Crystal  Space group  Case  Theory  Remark  E_surf [J m-2]
LiMgPt6  Fm-3m  (111) surface  r²SCAN  -  1.6
BiMgSe2  R-3m  (01-18) slab  r2SCAN+rVV10  perhaps lowered by a distortion  0.2
Rb3AsTe3  C2/c  (021) surface  r2SCAN+rVV10  -  0.3
YBeAl  P-6m2  (10-11) surface  GGA-PBEsol  -  1.3
BiTaO4  C2/c  (11-1) slab  r²SCAN  -  0.7
Rb2In2Sb2I  I4/mmm  (107) surface  GGA-PBEsol  -  0.2
PON  P212121  (013) slab  r²SCAN  may be polar  1.5
BiGaSe2  R-3m  (10-11) slab  r2SCAN+rVV10  perhaps lowered by a distortion  0.4
CaNiN  P42/mmc  (103) slab, no spin  r²SCAN  -  1.5
BaNi9P5  P63/mmc  (10-11) slab, no spin  r²SCAN  -  1.4
HgZnGeS4  I-4  (112) surface  r²SCAN  -  0.5
DyAlB4  Cmmm  (201) surface  r²SCAN  -  2.1
MgSi2P2Cl2  R-3m  (0001) slab  r2SCAN+rVV10  -  0.1
Sr2NbO4  I4/mmm  (110) surface  GGA-PBEsol  -  1.1
CdS  R3m  (11-20) slab  r²SCAN  -  0.5
rock-salt YS  Fm-3m  (100) surface  r²SCAN  -  0.7
RbBaYWO6  P4/nmm  (210) slab  r²SCAN  -  1.1
Ir2Pt6BeSi3  R3m  (11-20) slab  r²SCAN  -  2.0
LiLaMg2  Fm-3m  (331) slab  r²SCAN  -  0.8
orthorhombic CaSnO3  -  (140) slab  r²SCAN  -  1.5
HfAuSn  F-43m  (100) slab  r²SCAN  -  0.9
Ni2AlTe  P4/nmm  (001) slab  r2SCAN+rVV10  -  0.2
Sn4As  R-3m  (11-23) slab  r²SCAN  -  0.5
Ca6CBi2  Fm-3m  (100) slab  r²SCAN  may be polar  0.8
Al4SnSb2Se  I-42m  (102) surface  r²SCAN  -  0.6
c-Zr3N4  -  (411) slab  r²SCAN  may be polar  2.2
ZnThF6  R-3m  (11-23) surface  r²SCAN  perhaps lowered by a distortion  0.4
LiBO2  P21/c  (10-4) slab  r²SCAN  -  0.3
(SF3)(BF4)  I23  (310) slab  r2SCAN+rVV10  -  0.0
BaBiFeTiO6  Pmc21  (110) slab  r2SCAN+U  -  1.0
ScMnNi2  P4/mmm  (100) surface  r²SCAN  -  1.6
KAcS2  P4/mmm  (113) slab  r2SCAN+rVV10  perhaps lowered by a distortion  0.6